SrPuBr6 [R-3]; r²SCAN+U; Vzz at the Sr nucleus: -0.121 ×10²¹ V/m²; Sr quadrupolar asymmetry parameter ηQ: 0.00; magnitude of the Sr quadrupole coupling constant: 0.890 MHz; highest zero-field quadrupole resonance frequency of the Sr nuclei: 0.148 MHz; Vzz at the Br nucleus: 14.2 ×10²¹ V/m²; Br quadrupolar asymmetry parameter ηQ: 0.29
TaCo2Ir [P4/mmm]; DFT (r2SCAN); NN Co–Ir separation: 2.63 angstrom; NN Ta–Co separation: 2.63 angstrom
HfSeS [P3m1]; r²SCAN+rVV10; electron band mass: 0.60 m_e
Y3Au2Al7 [R-3m]; DFT (r2SCAN); E_f: -0.65 eV per atom
Co2PtTe4 [Fd-3m]; DFT (r2SCAN); wavelength of the reflectance dip: 460 nm; reflectance at the local minimum of the reflection spectrum: 46 %
Cu6Au5Si [Immm]; DFT (r2SCAN); density of states at the Fermi energy including spin-orbit interaction: 0.27 per eV per atom
Ca4ScSe5 [I4/mmm]; r²SCAN+rVV10; Ca 3d partial density of states at the Fermi level per eV per Ca atom: 0.13; Sc 3d partial density of states at the Fermi level per eV per Sc atom: 1.42; Se 4p partial density of states at the Fermi level per eV per Se atom: 0.025
Ba2Pd6BSb [R-3m]; DFT (r2SCAN); NN Pd–B separation: 2.12 angstrom; NN Pd–Sb separation: 2.73 angstrom; NN Ba–Pd separation: 3.22 angstrom
Fe2Pd8In [C2/m]; DFT (r2SCAN); net spin moment: 0.76 μ_B/atom
Y5Cu2Te2 [Cmce]; r²SCAN+rVV10; Y 4d partial density of states at the Fermi level per eV per Y atom: 0.90; Cu 3d partial density of states at the Fermi level per eV per Cu atom: 0.057; Te 5s partial density of states at the Fermi level per eV per Te atom: 0.012; Te 5p partial density of states at the Fermi level per eV per Te atom: 0.071
Li3AgHg [C2/c]; DFT (r2SCAN); calculated Eg^SOC: 0.00 eV
MnFeB2 [Pmc21]; DFT (r2SCAN); E_f: -0.37 eV per atom
V2CrRh [P4/mmm]; DFT (r2SCAN); net spin moment: 0.27 μ_B/atom
Ti2Mn2Sn [Cmmm]; r²SCAN with spin–orbit coupling; magnetocrystalline anisotropy constant: 0.85 MJ/m³; magnetocrystalline anisotropy (MCA): 0.23 meV per magnetic atom; anisotropy field: 3.9 T; κ (magnetic hardness): 1.88; theoretical maximum energy product: 60 kJ/m³; spin contribution to the magnetization: 0.55 T
Bi2CdF12 [P-1]; r²SCAN+rVV10; effective hole mass 6° away from the [101] direction: 9.2 m_e; hole effective mass at 23 degrees from the direction perpendicular to the bc plane: 15 m_e; effective mass of holes at 20° to the ac-plane normal: 28 m_e
ordered Sr0.5Ca0.5Se [P63/mmc]; r²SCAN+rVV10 shifted to the HSE06 gap; optical absorption edge at 1 μm⁻¹ (direct transitions only): 3.54 eV; calculated absorption threshold measured from the band-gap energy: 0.76 eV; optical absorption edge at 10 μm⁻¹ (direct transitions only): 3.80 eV; optical absorption coefficient for vertical transitions at a wavelength of 589 nm: 0.00 per μm; ideal PCE at 0.5 μm absorber thickness (direct transitions only): 0.8 %
La2Pt2O7 [Fd-3m]; DFT (r2SCAN); bulk modulus: 192 GPa
Cs6AgAu2Br3 [C2/m]; r²SCAN+rVV10; E_f: -1.04 eV per atom
MgAgGa [I4mm]; DFT (r2SCAN); density of states at the Fermi energy: 0.27 per eV per atom
La2Ni12P7 [P-6]; DFT (r2SCAN); intraband plasma frequency: 2.08 eV; square root of the mean-square Fermi velocity: 2.27 ×10⁵ m/s; ρλ: 28.0 ×10⁻¹⁶ Ω m²; minimum plasma energy ħω_p: 1.40 eV; highest plasma frequency ωp in any direction: 3.00 eV; resistivity scaling figure of merit ρλ for the best axis: 13.9 ×10⁻¹⁶ Ω m²
Mn3Fe3Ga2 [Pmmm]; DFT (r2SCAN); net spin moment: 0.00 μ_B/atom
Na4H3Cl [R-3m]; DFT (r2SCAN); average volume per atom: 16.2 Å3/atom
MnSc2Se2S2 [Cm]; DFT (r2SCAN); average volume per atom: 21.6 Å3/atom
full-Heusler Pd2HfIn; DFT (r2SCAN); mean net atomic charge of Pd from Bader analysis: -1.03 e; mean net atomic charge of Hf from Bader analysis: 1.75 e; mean net atomic charge of In from Bader analysis: 0.32 e